Calculated properties

[r2SCAN+rVV10 with HSE06 band edges] R-3m NaInSe2(10-14) on top of I-42m Cu2CdSnTe4(101): hole barrier from the film into the substrate = -0.935 eV, electron barrier from the substrate into the film = 0.334 eV
[r2SCAN+rVV10 with HSE06 band edges] R-3m Ba2PCl(0001) on top of R-3c Al2O3(01-12), fit 2: hole barrier from the film into the substrate = 3.50 eV, electron barrier from the substrate into the film = -2.88 eV
[r2SCAN+rVV10 with HSE06 band edges] Fm-3m K2PtCl6(110) on top of F-43m InSb(110): hole barrier from the film into the substrate = -2.97 eV, electron barrier from the substrate into the film = -0.260 eV
[r2SCAN+rVV10 with HSE06 band edges] R-3m KPrTe2(0001) on P-3m1 HfS2(0001) (remark: 4f levels left out): hole barrier from the film into the substrate = 1.62 eV, electron barrier from the substrate into the film = 1.38 eV
[r2SCAN+rVV10 with HSE06 band edges] F-43m SiC(110) on top of P3221 SiO2(10-10): hole barrier from the film into the substrate = 2.47 eV, electron barrier from the substrate into the film = -3.17 eV [experiment: the interface of SiO2 with SiC (3C): conduction band offset 3.7 eV (SiO2's edge is the higher); the interface of SiO2 with SiC (6H): valence band offset 2.9 eV (SiC's edge is the higher)]
[r2SCAN+rVV10 with HSE06 band edges] Pnnm RuSb2(010) on P42/mnm MgF2(110): hole barrier from the film into the substrate = 6.23 eV, electron barrier from the substrate into the film = -2.88 eV
[r2SCAN+rVV10 with HSE06 band edges] Pnma YCuS2(100) on top of C2/c BiVO4(11-1): hole barrier from the film into the substrate = 2.45 eV, electron barrier from the substrate into the film = 1.97 eV
[r2SCAN+rVV10 with HSE06 band edges] P63mc ZnO(0001)B on top of F-43m BP(111)A, fit 2: hole barrier from the film into the substrate = -2.15 eV, electron barrier from the substrate into the film = -1.58 eV
[r2SCAN+rVV10 with HSE06 band edges] Fd-3m Ge(111) on top of R-3m RbLuO2(0001): hole barrier from the film into the substrate = 0.871 eV, electron barrier from the substrate into the film = -3.63 eV
[r2SCAN+rVV10 with HSE06 band edges] I4/mmm Ba2ZrO4(110) on top of Cmc21 Si2N2O(110): hole barrier from the film into the substrate = 0.380 eV, electron barrier from the substrate into the film = -1.66 eV
[r2SCAN+rVV10 with HSE06 band edges] P-3m1 ThCu2P2(0001) on P63/mmc MoSe2(0001): hole barrier from the film into the substrate = 0.687 eV, electron barrier from the substrate into the film = -0.365 eV
[r2SCAN+rVV10 with HSE06 band edges] P-4m2 AlInP2(112) [zincblende (110)] on top of Pbcn CaNb2O6(100): hole barrier from the film into the substrate = 2.08 eV, electron barrier from the substrate into the film = -1.01 eV
[r2SCAN+rVV10 with HSE06 band edges] P4/nmm PrSF(001) on top of P63/mmc WSe2(0001) (remark: 4f levels left out): hole barrier from the film into the substrate = -1.77 eV, electron barrier from the substrate into the film = -1.10 eV
[r2SCAN+rVV10 with HSE06 band edges] P2/c YTaO4(001) on P-3m1 La2O3(01-11), fit 3: hole barrier from the film into the substrate = -0.755 eV, electron barrier from the substrate into the film = -0.396 eV
[r2SCAN+rVV10 with HSE06 band edges] Pnma Sr2Si(001) on top of P-3m1 CaZn2As2(10-11): hole barrier from the film into the substrate = 0.328 eV, electron barrier from the substrate into the film = -0.0937 eV
[r2SCAN+rVV10 with HSE06 band edges] F-43m ScNiBi(110) on top of P21/m ZrS3(001): hole barrier from the film into the substrate = 1.69 eV, electron barrier from the substrate into the film = -0.0722 eV